First-principles data

tetragonal SrYRu2Si2 [P4mm], constrained to the LaYRu2Si2 lattice / HSE06 hybrid DFT / computed band gap: 0.0 eV